First-principles data

Compound & Space group & System & Method & Remark & Result \\
\hline
Cs3RhH6 & Fm-3m & - & HSE & - & density 4.433 g/cm³; mean distance to the nearest neighbour 2.115 Å; lattice constant a 9.128 Å; mean distance from the H site to its first shell of neighbours 1.670 Å \\
TaCoCu2Al4 & P4/mmm & - & r²SCAN & doubtful: it includes the strain energy of another functional's geometry & energy of formation -0.18 eV/atom \\
Sc2CoNiZn2 & Pmna & - & vdW-DF3-opt2 & - & density of states within about 0.4 eV of the Fermi level 0.808 states/eV per atom \\
LuTiZr6 & P-6m2 & - & MACE-MPA-0 (machine-learned potential) & - & shear modulus (Hill average) 36.64 GPa; Young's modulus (Hill average) 96.28 GPa; elastic constant C11 129.6 GPa; elastic constant C12 63.62 GPa; elastic constant C13 58.67 GPa; elastic constant C33 156.7 GPa \\
MoPt4Ni3 & I4/mmm & at 1.5 GPa & EAM (force field) & - & volume 13.3 Å³/atom \\
B2NSb & - & sheet, +0.75% biaxial strain in its plane & LAK & - & ionization energy 4.62 eV \\
Y2TiMoCSi2 & Cm & ordering with Cm symmetry, 100% of pairs unlike & HSE & - & calculated band gap 0.00 eV \\
La12Zn3Al & P4/mmm & - & PET-MAD-S 1.6 (machine-learned potential) & - & energy of formation -0.13 eV/atom \\
LiBSe2 & I-42d & - & GGA-PBEsol & - & mean electron mass 0.40 m_e \\
MgLa3N & Pmmm & - & r²SCAN & - & density 5.370 g/cm³; mean distance to the nearest neighbour 2.787 Å; lattice constant a 3.706 Å; lattice constant b 5.171 Å; lattice constant c 7.343 Å; mean distance from the N site to its 6 nearest neighbours 2.568 Å \\
Mg2CrTaN4 & P2/m & +1.5% strain along [100], no Poisson relaxation & r²SCAN & - & net moment 0.00 μB/atom \\
Zr4CoNi & I422 & - & EAM (force field) & - & shear modulus (Hill average) 36.55 GPa; Young's modulus (Hill average) 100.0 GPa; elastic constant C11 153.0 GPa; elastic constant C12 126.9 GPa; elastic constant C13 102.5 GPa; elastic constant C33 167.7 GPa \\